{"formula": "monoclinic WO3", "sg": "P21/c, No. 14", "case": "interstitial zinc", "xc": "HSE06", "remark": "a lower state may be missing; a less sure level; the host's gap is unsure; this method missed its lab check", "double donor level (2+/+) above Ev [eV]": 2.98, "double donor level (2+/+) below Ec [eV]": 0.12}
{"formula": "antipolar orthorhombic (Pbca) Hf0.5Zr0.5O2 with Y on 6.25% of the cation sites and compensating vacancies on 1.56% of the O sites", "case": "clamped to the polar phase's (001) plane at +2% biaxial strain, in its own lowest orientation, one quasi-random Hf15Zr15Y2O63 cell", "xc": "r²SCAN", "remark": "not checked against measurements", "calculated energy gap (counting any defect levels) [eV]": 4.1}
{"formula": "5-atom Cu cluster on bare bixbyite In2O3(111)", "case": "most stable structure located, not reacted with the substrate", "xc": "r²SCAN+rVV10", "remark": "this method missed its lab check", "energy released per atom when isolated adatoms aggregate into the cluster (positive if exothermic) [eV]": 0.17, "ΔE for detaching one adatom to infinite separation on the surface [eV]": 0.20, "energy per atom relative to the bulk metal [eV]": 1.11, "per-atom atomisation energy of the adsorbed cluster into gas-phase atoms, leaving the clean slab [eV]": 3.02}
{"formula": "transition state of the gas-phase ligand exchange Ni(EtCp)2 + AlH3 → NiH(EtCp) + AlH2(EtCp)", "case": "step 1 of 2 on the triplet surface", "xc": "ωB97X-D3(BJ)", "d(Ni–C) for the bond broken by the reaction [Å]": 2.12, "Ni-C MBO (bond broken on reaction)": 1.29, "d(Al–H) for the bond broken by the reaction [Å]": 1.60, "Al-H MBO (bond broken on reaction)": 0.86, "d(Ni–H) for the bond formed by the reaction [Å]": 2.56, "bond order (Mayer) of the Ni–H bond formed on going from reactants to products": 0.08}